Calculated properties

crystal	case	functional	remark	lattice constant along the armchair (AC) axis [Å]	lattice parameter (zigzag) [Å]	distance between the top and bottom atomic planes [Å]	cation off-centering along the armchair direction [Å]	in-plane component of the 2D polarization [pC/m]	cation effective charge over the full polar displacement [e]
single-layer SnS sheet with the SnS-type lattice	under +1% biaxial strain, relaxed from a polar initial structure	DFT-PBEsol	not checked against measurements	4.129	4.085	2.80	0.200	179	4.7
monolayer of SnTe isostructural with SnS	under +4% biaxial strain, relaxed from a polar initial structure	DFT-r2SCAN	not checked against measurements	4.877	4.685	2.87	0.461	310	4.8
monolayer of SnSe isostructural with SnS	under +1% biaxial strain, relaxed from a polar initial structure	r2SCAN+rVV10	not checked against measurements	4.526	4.218	2.90	0.400	316	4.7
an SnS-type monolayer of GeS	at -2% strain along the armchair axis with the other axis held, relaxed from a polar start	DFT-PBEsol	not checked against measurements	3.951	3.736	2.41	0.296	333	5.2
monolayer of GeSe isostructural with SnS	uniaxial strain ε = +4% (zigzag), other in-plane axis fixed, optimized from a polar initial guess	DFT-PBEsol	not checked against measurements; another form is lower than the polar one	4.071	4.101	2.61	0.276	270	5.1